DFT results

Task: estimate the HSE06 result for Y<sub>4</sub>Bi<sub>2</sub>ScInS<sub>12</sub> [C2/c].
Answer: formation energy from the elements -1.58 eV/atom

Q: What does r2SCAN+rVV10 give for KCa<sub>2</sub>Y<sub>2</sub>Mg<sub>2</sub>Co<sub>6</sub>Si<sub>6</sub> [I4/mmm]?
A: The formation energy from the elements is -0.53 eV/atom.

Q: What does HSE06 give for ordered Ga<sub>0.5</sub>Al<sub>1.5</sub>O<sub>3</sub> [Ia-3]?
A: The formation energy from the elements is -2.80 eV/atom.

Q: What does PBEsol give for Y7Zr8N16 [R-3m]?
A: The formation energy from the elements is -1.83 eV/atom.

Q: What does r2SCAN give for LaAlF6 [R-3]?
A: The formation energy from the elements is -4.15 eV/atom.

Q: What does r2SCAN+U give for barium nickelate [R32]?
A: The formation energy from the elements is -1.83 eV/atom.

Q: What does r2SCAN give for CsCu2Al3O6 [P21/m]?
A: The formation energy from the elements is -2.37 eV/atom.

Task: estimate the HSE06 result for HfB<sub>4</sub>O<sub>8</sub> [Pnma].
Answer: formation energy from the elements -2.72 eV/atom

Task: estimate the r2SCAN result for Ba<sub>5</sub>In<sub>3</sub>HfNb<sub>3</sub>O<sub>18</sub> [C2/m].
Answer: formation energy from the elements -2.92 eV/atom

Q: What does r2SCAN+rVV10 give for O<sub>8</sub>ReRuSi [C222<sub>1</sub>, #20]?
A: The formation energy from the elements is -1.77 eV/atom.

Q: What does HSEsol give for Cu2BeSiTeSe3 [Pc]?
A: The formation energy from the elements is -0.49 eV/atom.

Task: estimate the HSEsol result for CaHf<sub>2</sub>GeO<sub>7</sub> [Cmcm].
Answer: formation energy from the elements -3.18 eV/atom